Simulation summary

formula  case  functional  remark  harmonic frequency [1/cm]
α-cristobalite SiO2(101) with 4.9 single silanols per nm²  band of the Si-O stretch of OH bonded to Hf and Si (one mode per cell) at the reacting site after the step Hf-O-H* + ZnEt2 → Hf-O-ZnEt* + C2H6 (earlier: HfCl4 binds at O-H and loses Cl as HCl, then H2O replaces the grafted group's Cl with OH, releasing HCl (three times)), 1.6 nm² cell  rev-vdW-DF2  such values missed their lab check in r2SCAN+rVV10; the product may have lower forms  820